Calculated properties

formula  space group  system  theory  highest long-lived on-site d-electron moment in the paramagnetic (PM) phase [μ_B]  maximum instantaneous local moment of a d shell [μ_B]
MnCo3Al2Ga2  No. 123  ordered P4/mmm structure with 8% unlike-atom pairs  PBEsol+DMFT  2.168  2.717